DFT results

Ag1 Al2 Ga5 [P1]
functional: r2SCAN
second-order elastic constant C24: 2.0 GPa
second-order elastic constant C25: -3.4 GPa
second-order elastic constant C26: 10.2 GPa
second-order elastic constant C34: -1.2 GPa
second-order elastic constant C35: -4.0 GPa
second-order elastic constant C36: 4.2 GPa

Ag3 Cl2 F6 Ru1 [C2/m]
functional: r2SCAN
VB1–VB2 splitting in the spin channel of the VBM: 0.00 eV